First-principles data

hybrid DFT (HSE06) gives a Si dangling bond (backed by three Si, a centre of the Pb family) near the interface of (001) silicon with a SiO2 overlayer (0.9 Å into the Si from interface 1, total charge 0, reaction: Si-H + HF → Si-F + H2) (remark: one path at one site in one model; not checked against measurements) a forward energy barrier of 1.50 eV, a reverse activation energy of 2.24 eV and a reaction energy (negative = exothermic) of -0.74 eV.

hybrid DFT (HSE06) predicts that oxygen vacancy (V_O) close to the interface between amorphous HfO2 and amorphous SiO2 (model 2) (1.2 Å into the amorphous SiO2 from interface 1, total charge 0, reaction: Si-Si + HF → Si-F + H-Si) (remark: one path at one site in one model; an end point may not be fully relaxed; may include a change elsewhere in the stack; the reactants have a lower arrangement; not checked against measurements) has a forward energy barrier of 1.70 eV.

HISS predicts that a Si dangling bond back-bonded to two C and one O near the SiO2/3C-SiC(001) interface (0.8 Å into the 3C-SiC from interface 1, total charge 0, reaction: Si• + H2O → Si-OH + H) (remark: one path at one site in one model; the bonds that change differ from those named; a higher saddle may be missing; not checked against measurements) has a forward energy barrier of 2.59 eV.

r²SCAN+rVV10 predicts that Si dangling bond with mixed Ge/O/Si backbonding near the interface of a HfO2/SiO2 stack on Si0.5Ge0.5(001) pseudomorphic to Si (0.4 Å into the Si0.5Ge0.5 from interface 4, the lower (001) face of Si0.5Ge0.5 against SiO2, total charge 0, reaction: Si-H + H′2 → Si-H′ + HH′) (remark: one path at one site in one model; the same calculation in HSE06 missed its lab check) has a forward energy barrier of 2.32 eV.

hybrid DFT (HSE06) gives a Ge3≡Ge• dangling bond near the GeO2/Ge(111) interface (0.9 Å into the Ge from interface 2, total charge 0, reaction: Ge• + H2 → Ge-H + H) (remark: one path at one site in one model; the released atom ends up bonded, not free; not checked against measurements) a forward energy barrier of 1.42 eV, a reverse activation energy of 0.79 eV and a reaction energy (negative = exothermic) of 0.63 eV.

HISS gives a Si3≡Si• dangling bond near the HfSiO4/Si(001) interface (0.6 Å into the Si from interface 1, the upper (001) face of Si against HfSiO4, total charge +1, reaction: Si-H + H on an anion → bare Si + H2) (remark: one path at one site in one model; the H2 is bound to the site; the reactants have a lower arrangement; the same calculation in HSE06 missed its lab check) a forward energy barrier of 0.75 eV and a reaction energy (negative = exothermic) of 0.53 eV.

RPBE predicts that an ordinary Al–O bond near the interface between the Al2O3 film and the As-terminated In0.5Ga0.5As(001) surface (1.7 Å into the amorphous Al2O3 from interface 1, the upper As-terminated (001) face of In0.5Ga0.5As against Al2O3, total charge 0, reaction: Al-O + H2 → Al-H + H-O) (remark: one path at one site in one model; may include a change elsewhere in the stack; not checked against measurements) has a forward energy barrier of 0.84 eV, a reverse activation energy of 1.31 eV and a reaction energy (negative = exothermic) of -0.47 eV.

HISS predicts that non-defect Si-O bond near the interface of a-SiO2 covered by a-Hf0.5Zr0.5O2 (1.5 Å into the amorphous SiO2 from interface 1, total charge 0, reaction: Si-O + H2 → Si-H + H-O) (remark: one path at one site in one model; not checked against measurements) has a forward energy barrier of 0.86 eV, a reverse activation energy of 1.17 eV and a reaction energy (negative = exothermic) of -0.31 eV.